We ran DFT (r2SCAN) on Pd$_8$ZnAl$_2$ in Immm and found that its abs. cross section per particle volume (small sphere in water, 400–700 nm) is 17 μm²/μm³ and its abs. cross section per particle volume (small sphere in water, 700–1350 nm) is 5.0 μm²/μm³.
When Li2Ca2Ta3O10 in I4/mmm is calculated with DFT (r2SCAN), the abs. cross section per particle volume (small sphere in water, 400–700 nm) is 1.6 μm²/μm³ and the abs. cross section per particle volume (small sphere in water, 700–1350 nm) is 25 μm²/μm³.
When LaAu in Cmcm is calculated with DFT (r2SCAN), the abs. cross section per particle volume (small sphere in water, 400–700 nm) is 33 μm²/μm³ and the abs. cross section per particle volume (small sphere in water, 700–1350 nm) is 5.8 μm²/μm³.
We ran DFT (r2SCAN) on PdCu4Zn15 in P4/mmm and found that its abs. cross section per particle volume (small sphere in water, 400–700 nm) is 13 μm²/μm³ and its abs. cross section per particle volume (small sphere in water, 700–1350 nm) is 2.7 μm²/μm³.
We ran DFT (r2SCAN) on Cu7GaAl4 in P-1 and found that its abs. cross section per particle volume (small sphere in water, 400–700 nm) is 11 μm²/μm³ and its abs. cross section per particle volume (small sphere in water, 700–1350 nm) is 5.1 μm²/μm³.
We ran DFT (r2SCAN) on CaMg4Cu in Pmma and found that its abs. cross section per particle volume (small sphere in water, 400–700 nm) is 15 μm²/μm³ and its abs. cross section per particle volume (small sphere in water, 700–1350 nm) is 3.4 μm²/μm³.
We ran DFT (r2SCAN) on Ti$_8$C$_3$ON$_3$ in R$\bar{3}$m and found that its abs. cross section per particle volume (small sphere in water, 400–700 nm) is 20 μm²/μm³ and its abs. cross section per particle volume (small sphere in water, 700–1350 nm) is 5.7 μm²/μm³.
When Sr$_3$Ni$_2$ in Cmmm is calculated with DFT (r2SCAN), the abs. cross section per particle volume (small sphere in water, 400–700 nm) is 26 μm²/μm³ and the abs. cross section per particle volume (small sphere in water, 700–1350 nm) is 9.2 μm²/μm³.
When BaAuZnGa$_2$ in I$\bar{4}$m2 is calculated with DFT (r2SCAN), the abs. cross section per particle volume (small sphere in water, 400–700 nm) is 21 μm²/μm³ and the abs. cross section per particle volume (small sphere in water, 700–1350 nm) is 6.2 μm²/μm³.
When Fr$_2$TaPo$_3$O$_{12}$ in R$\bar{3}$m is calculated with DFT (r2SCAN), the abs. cross section per particle volume (small sphere in water, 400–700 nm) is 11 μm²/μm³ and the abs. cross section per particle volume (small sphere in water, 700–1350 nm) is 6.3 μm²/μm³.
We ran DFT (r2SCAN) on RhPtCuGa in F-43m and found that its abs. cross section per particle volume (small sphere in water, 400–700 nm) is 16 μm²/μm³ and its abs. cross section per particle volume (small sphere in water, 700–1350 nm) is 5.6 μm²/μm³.
We ran DFT (r2SCAN) on Ni3Ir2 in R-3m and found that its abs. cross section per particle volume (small sphere in water, 400–700 nm) is 10 μm²/μm³ and its abs. cross section per particle volume (small sphere in water, 700–1350 nm) is 2.8 μm²/μm³.
We ran DFT (r2SCAN) on Sc$_3$Pd$_2$Si$_3$ in Cmcm and found that its abs. cross section per particle volume (small sphere in water, 400–700 nm) is 16 μm²/μm³ and its abs. cross section per particle volume (small sphere in water, 700–1350 nm) is 5.9 μm²/μm³.
When Sc$_2$HfAuN in P4/mmm is calculated with DFT (r2SCAN), the abs. cross section per particle volume (small sphere in water, 400–700 nm) is 15 μm²/μm³ and the abs. cross section per particle volume (small sphere in water, 700–1350 nm) is 6.2 μm²/μm³.
When Be$_4$B in P4/nmm is calculated with DFT (r2SCAN), the abs. cross section per particle volume (small sphere in water, 400–700 nm) is 21 μm²/μm³ and the abs. cross section per particle volume (small sphere in water, 700–1350 nm) is 6.6 μm²/μm³.
We ran DFT (r2SCAN) on MgZr$_2$Rh in P4mm and found that its abs. cross section per particle volume (small sphere in water, 400–700 nm) is 15 μm²/μm³ and its abs. cross section per particle volume (small sphere in water, 700–1350 nm) is 3.9 μm²/μm³.
We ran DFT (r2SCAN) on Sc$_3$Ir in Immm and found that its abs. cross section per particle volume (small sphere in water, 400–700 nm) is 18 μm²/μm³ and its abs. cross section per particle volume (small sphere in water, 700–1350 nm) is 6.8 μm²/μm³.
When Nb$_6$InBi in Pm$\bar{3}$ is calculated with DFT (r2SCAN), the abs. cross section per particle volume (small sphere in water, 400–700 nm) is 11 μm²/μm³ and the abs. cross section per particle volume (small sphere in water, 700–1350 nm) is 4.0 μm²/μm³.
We ran DFT (r2SCAN) on Ca$_2$CuAu in P2$_1$/m and found that its abs. cross section per particle volume (small sphere in water, 400–700 nm) is 33 μm²/μm³ and its abs. cross section per particle volume (small sphere in water, 700–1350 nm) is 7.1 μm²/μm³.
We ran DFT (r2SCAN) on Sc$_5$Re$_2$C$_7$ in Cmmm and found that its abs. cross section per particle volume (small sphere in water, 400–700 nm) is 12 μm²/μm³ and its abs. cross section per particle volume (small sphere in water, 700–1350 nm) is 5.8 μm²/μm³.
When Ba3Ga2Ge4 in C2/m is calculated with DFT (r2SCAN), the abs. cross section per particle volume (small sphere in water, 400–700 nm) is 11 μm²/μm³ and the abs. cross section per particle volume (small sphere in water, 700–1350 nm) is 8.0 μm²/μm³.
When Zn$_6$As$_5$ in R$\bar{3}$c is calculated with DFT (r2SCAN), the abs. cross section per particle volume (small sphere in water, 400–700 nm) is 5.0 μm²/μm³ and the abs. cross section per particle volume (small sphere in water, 700–1350 nm) is 5.5 μm²/μm³.
When La$_{12}$GeSi$_6$ in Im$\bar{3}$ is calculated with DFT (r2SCAN), the abs. cross section per particle volume (small sphere in water, 400–700 nm) is 17 μm²/μm³ and the abs. cross section per particle volume (small sphere in water, 700–1350 nm) is 4.5 μm²/μm³.
We ran DFT (r2SCAN) on Rh$_5$AuGa$_4$ in P4/mmm and found that its abs. cross section per particle volume (small sphere in water, 400–700 nm) is 16 μm²/μm³ and its abs. cross section per particle volume (small sphere in water, 700–1350 nm) is 5.9 μm²/μm³.